At the HSE06 with spin-orbit coupling where it matters, averaged at 300 K level, pyrite-type SnN2 shows a ⟨mh*⟩ (HSE06) of 0.59 m₀.

At the HSE06 with spin-orbit coupling where it matters, averaged at 300 K, over all directions level, hemusite (Cu6SnMoS8) shows a ⟨mh*⟩ (HSE06) of 1.17 m₀.

At the HSE06 with spin-orbit coupling where it matters, averaged at 300 K, over all directions level, β-magnesium pyrophosphate in C2/m shows a ⟨mh*⟩ (HSE06) of 2.50 m₀.

At the HSE06 with spin-orbit coupling where it matters, averaged at 300 K, over all directions level, Zn2BeO3 in Imm2 shows a ⟨mh*⟩ (HSE06) of 1.20 m₀.

At the HSE06 with spin-orbit coupling where it matters, averaged at 300 K, over all directions level, AgGa3P2Se2 in P-4m2 shows a ⟨mh*⟩ (HSE06) of 0.76 m₀.

According to HSE06 with spin-orbit coupling where it matters, averaged at 300 K, over all directions, cubic PbHfO3 in Pm-3m (carriers: holes) has a ⟨mh*⟩ (HSE06) of 0.50 m₀.

According to HSE06 with spin-orbit coupling where it matters, averaged at 300 K, over all directions, Ba2Tm2Zn8O13 in Cm (remark: without spin-orbit coupling) has a ⟨mh*⟩ (HSE06) of 2.06 m₀.

According to HSE06 with spin-orbit coupling where it matters, averaged at 300 K, half-Heusler HfPtSn has a ⟨mh*⟩ (HSE06) of 0.72 m₀.

At the HSE06 with spin-orbit coupling where it matters, averaged at 300 K, over all directions level, PtSi3P2 in P1 shows a ⟨mh*⟩ (HSE06) of 0.38 m₀.

According to HSE06 with spin-orbit coupling where it matters, averaged at 300 K, Cd3SbBr2Cl in Pm has a ⟨mh*⟩ (HSE06) of 0.36 m₀.

According to HSE06 with spin-orbit coupling where it matters, averaged at 300 K, over all directions, BeGeAs2 in I-42d (carriers: holes) has a ⟨mh*⟩ (HSE06) of 0.35 m₀.

According to HSE06 with spin-orbit coupling where it matters, averaged at 300 K, over all directions, AgIn2AsS2 in I-4m2 has a ⟨mh*⟩ (HSE06) of 0.67 m₀.

According to HSE06 with spin-orbit coupling where it matters, averaged at 300 K, over all directions, ZnBe2S3 in Fdd2 has a ⟨mh*⟩ (HSE06) of 0.82 m₀.

At the HSE06 with spin-orbit coupling where it matters, averaged at 300 K, over all directions level, chalcopyrite cadmium tin arsenide shows a ⟨mh*⟩ (HSE06) of 0.35 m₀. In the lab, it shows a hole mass of 0.027 m_e (density-of-states, second valence band, transport).

At the HSE06 with spin-orbit coupling where it matters, averaged at 300 K level, copper barium tin selenide in Ama2 shows a ⟨mh*⟩ (HSE06) of 1.06 m₀.

According to HSE06 with spin-orbit coupling where it matters, averaged at 300 K, over all directions, GaSe2 in P-1 has a ⟨mh*⟩ (HSE06) of 2.06 m₀.

At the HSE06 with spin-orbit coupling where it matters, averaged at 300 K, over all directions level, tetradymite-type Sb2Te2Se shows a ⟨mh*⟩ (HSE06) of 0.08 m₀.

At the HSE06 with spin-orbit coupling where it matters, averaged at 300 K, over all directions level, NaGaP in C2/m (carriers: holes) shows a ⟨mh*⟩ (HSE06) of 0.616 m₀.

At the HSE06 with spin-orbit coupling where it matters, averaged at 300 K, over all directions level, ordered Ga0.5Al0.5N in P3m1 shows a ⟨mh*⟩ (HSE06) of 1.62 m₀.

At the HSE06 with spin-orbit coupling where it matters, averaged at 300 K, over all directions level, tolovkite (IrSbS) shows a ⟨mh*⟩ (HSE06) of 0.458 m₀.

At the HSE06 with spin-orbit coupling where it matters, averaged at 300 K, over all directions level, RhAsS in P213 shows a ⟨mh*⟩ (HSE06) of 0.386 m₀.